{"formula": "anti-Ruddlesden-Popper Ca4Sb2O", "sg": "I4/mmm", "xc": "DD-r2SCANH with spin-orbit coupling", "calculated band gap [eV]": 1.7}
{"formula": "orthorhombic ZnTa2N4", "sg": "Pmn21", "xc": "DFT (r2SCAN)", "formation enthalpy [eV/atom]": -0.9}
{"formula": "orthorhombic Mn3CoGa2", "sg": "Cmmm", "xc": "DFT (r2SCAN)", "magnetization M [μB per atom]": 2.1}
{"formula": "cubic Co2RhSi", "sg": "F-43m", "xc": "DFT (r2SCAN)", "calculated density [g/cc]": 8.81, "ΔE vs. competing phases [meV/atom]": 121, "cohesive energy Ec [eV/atom]": 5.21, "DOS at the Fermi level [per eV per atom]": 0.70}
{"formula": "(10-14)-oriented rhombohedral Al6MoO12 surface", "sg": "R-3", "xc": "DFT (r2SCAN)", "surface energy [J/m^2]": 1.8}
{"formula": "rhombohedral ferric oxide", "sg": "R-3", "observed": "Fe2O3 (α): band gap 2.2 eV (n-type)", "xc": "r2SCAN+U", "calculated band gap [eV]": 2.0}
{"formula": "(10-11)-oriented rhombohedral RbBaNiIrO6 surface", "sg": "R-3m", "xc": "DFT (r2SCAN)", "surface energy [J/m^2]": 0.7}
{"formula": "InZrN", "sg": "P4/nmm", "xc": "DFT (r2SCAN)", "V/N [Å³ per atom]": 17}
{"formula": "trigonal NbAuSn2", "sg": "P31", "xc": "DFT (r2SCAN)", "formation enthalpy [eV/atom]": -0.1}
{"formula": "monoclinic BePN2", "sg": "P21/c", "xc": "DFT (r2SCAN)", "formation enthalpy [eV/atom]": -0.9}
{"formula": "hexagonal Zn3SnO5", "sg": "P63/mmc", "xc": "r2SCAN+rVV10", "formation enthalpy [eV/atom]": -1.6}
{"formula": "La3Mg4Sb5O21", "sg": "P1", "xc": "hybrid DFT (HSE06)", "calculated band gap [eV]": 3.5}
{"formula": "orthorhombic CuCrF8", "sg": "Cmcm", "xc": "the RPA on the spins' coupling (on r2SCAN+U's orbitals)", "E_AFM − EFM (RPA) [meV per magnetic atom]": -25, "energy gain of the best antiparallel spin arrangement over parallel alignment in the random phase approximation [meV per magnetic atom]": 25}
{"formula": "rhombohedral MnCr2VTe6", "sg": "R-3", "xc": "DFT (r2SCAN)", "bulk modulus [GPa]": 46}
{"formula": "orthorhombic Li4Ba2Fe2Al2As5P", "sg": "Pmm2", "xc": "DFT (r2SCAN)", "maximum atomic magnetic moment μ_max [Bohr magnetons]": 2.79, "magnetization [T]": 0.00, "modulus of the electron spin polarization P(EF) [%]": 0.00, "FM stabilisation energy against the most favourable competing order [meV per magnetic atom]": -362}
{"formula": "orthorhombic Cs2Cm2O5", "sg": "Fmmm", "xc": "DFT (r2SCAN)", "V/N [Å³ per atom]": 24}